{"compound": "NbC (niobium carbide)", "space_group": "No. 225", "system": "vacancy-assisted lithium migration, on the Nb sublattice, in a pair with one Nb vacancy", "method": "RPBE on r2SCAN geometries", "remark": "not checked against measurements; the ideal crystal is unstable in this method; activation energies built on it missed their lab check", "migration barrier in all three dimensions [eV]": 4.19, "E_saddle,max (solute hops) − E_min (solute–vacancy pair) [eV]": 1.74}
{"compound": "Re", "space_group": "No. 194", "system": "C_i, most favorable site, C 6-fold coordinated to Re, μ_C referenced to CH4 consumed and H2 formed", "method": "r2SCAN+rVV10 on rescaled r2SCAN geometries", "remark": "the same calculation in r2SCAN missed its lab check on heats of solution", "solution energy without ZPE correction [eV]": 1.37, "ZPE-corrected solution energy (ZPE from r2SCAN) [eV]": 0.83}
{"compound": "InAl3P4 (indium aluminum phosphide)", "space_group": "No. 215", "system": "Sr_In, atomically ordered alloy", "method": "HSE06", "remark": "not checked against measurements", "PL FWHM (300 K, electron capture, initial charge 0) [eV]": 0.29}
{"compound": "Si diffusion along the Σ5 (001) twist grain boundary in bcc Mo", "method": "RPBE", "remark": "the same calculation in r2SCAN missed its lab check", "energy change on segregation from the lowest-energy site in bulk Mo (negative if energetically favourable) [eV]": -0.87}
{"compound": "In-Ga-Zn oxide (amorphous, 2:1:2 metal atomic ratio)", "system": "O atom (bonded to 1 In, 1 Ga and 2 Zn; 3.31 Å from the defect) at an O vacancy with one H 3.5 Å away (charge -1; as H on metal; the missing O was bonded to 2 In and 1 Zn; the metals nearest to the vacant site are In at 1.6 Å, Zn at 1.7 Å, Zn at 1.8 Å, In at 3.6 Å and Zn at 4.0 Å)", "method": "LAK on r2SCAN geometries", "remark": "such values missed their lab check; a learned potential made the glass; metals trap two of the electrons, and in HSE06 such forms are almost never as stable as charge +1", "¹⁷O C_Q [MHz]": 2.25}
{"compound": "Ga-Zn-O in the amorphous phase (Ga:Zn at. ratio 1:1)", "system": "Ga atom (bonded to 4 O; 3.31 Å from the defect) at an O vacancy (charge 0; the missing O was bonded to 1 Ga and 3 Zn; nearest metals Zn at 1.6 Å, Zn at 1.6 Å, Zn at 1.9 Å, Ga at 2.2 Å and Ga at 3.2 Å)", "method": "r²SCAN", "remark": "such values missed their lab check; a learned potential made the glass", "⁷¹Ga QCC (C_Q) [MHz]": -7.2, "quadrupole asymmetry parameter η": 0.44}
{"compound": "O-site N with added H close to the a-SiO2/a-InGaZnO4 interface", "system": "in the amorphous InGaZnO4, 6.3 Å away from interface 2", "method": "HSE06", "remark": "one site in one model; the glass itself may hold the carrier; the passivant doesn't stay bonded at the defect; includes a wider rearrangement of the stack; an unsure charge correction; this method missed its lab check", "(+6/+2) charge transition level above the VBM of amorphous InGaZnO4 [eV]": 1.96}
{"compound": "pristine Pd(111)", "system": "ordered monolayer of the thiol C12H26S (R-SH → RS* + ½ H2, R = dodecyl), areal density 4.36 nm⁻², 2-molecule supercell", "method": "rev-vdW-DF2", "remark": "this kind of calculation missed its lab check; r2SCAN+rVV10's magnetism here may be an artefact; such changes were mostly too negative", "work function change upon coating [eV]": -1.68}
{"compound": "hydroxylated α-Al2O3(1-102), with 4.1 terminal OH and 4.1 bridging OH per nm²", "system": "surface O atom (bonded to 3 Al, and to Al of the adsorbate; 1.2 Å below the adsorbate-free surface's top heavy atom) beside reacted AlMe3 (split into C2H6Al (on Al and O) and CH3 (on Al)), coverage 0.82 per nm²", "method": "r2SCAN on r2SCAN+rVV10 geometries", "remark": "other products may be lower", "Bader charge on O in the ground state [e]": -1.68, "Bader atomic charge q(O) in the core-hole final state, hole charge counted [e]": -0.98}
{"compound": "B4 ZnO", "system": "Mo_Zn, charge +3, spin 1/2, about Cs symmetry, nucleus: Zn with 4 O at 1.90 to 2.20 Å, 3.12 Å from the atom with the most spin, mean of 2 alike", "method": "r2SCAN on HSE06 geometries", "remark": "the isotropic part lacks core polarization", "isotropic part of the zinc-67 hyperfine coupling [MHz]": 18.6, "axial hyperfine parameter b(⁶⁷Zn) (where A∥ = a + 2b) [MHz]": 0.38}
{"compound": "hexagonal GaN", "system": "In_Ga–Mg_Ga, charge -1, Cs symmetry, local vibrational mode: the 3rd highest of 3, in a phonon gap", "method": "PBEsol at r2SCAN's lattice", "remark": "its lab check passed, but had no case like this", "harmonic vibrational frequency [cm-1]": 353}
{"compound": "otherwise H-passivated diamond(001)-2×1", "system": "reaction H2O(g) → OH* + H* (dissociative adsorption) at the two atoms of one dimer (bare C and bare C), 1.01 nm² simulation cell", "method": "HSE06-D3(BJ)//r2SCAN+rVV10", "remark": "not checked against measurements", "adsorption energy prior to reaction, negative for binding [eV]": -0.31, "ΔE_rxn from the separated reactants to the product [eV]": -3.06}